Calculated properties

formula & case & theory & remark & Co 2p3/2 binding energy (referenced to the Fermi level, calibrated to one measured line) [eV] \\
\hline
Co(0001) (clean surface) & surface Co atom (bonded to 9 Co, and to Si of the adsorbate; 0.1 Å below the adsorbate-free surface's top heavy atom; one of 3 alike) beside reacted SiBr4 (split into BrSi (on Co) and 3 × Br (on Co)), coverage 1.19 per nm² & RPBE ΔSCF on r2SCAN+rVV10 geometries & its lab check passed, but had no case like this; its calibration, in a metal, may not carry over; other products may be lower; about the mean of a spin-split line & 778.27 \\
clean Si-Co-Si trilayer-terminated CoSi$_2$(111) & surface Co atom (bonded to 7 Si, and to P of the adsorbate; 2.0 Å below the adsorbate-free surface's top heavy atom) beside reacted PCl3 (split into P (on Co and Si), 2 × Cl (on Si) and Cl (on Co and Si)), coverage 0.91 per nm² & r2SCAN ΔSCF on r2SCAN+rVV10 geometries & its lab check passed, but had no case like this; its calibration, in a metal, may not carry over; other products may be lower & 778.50 \\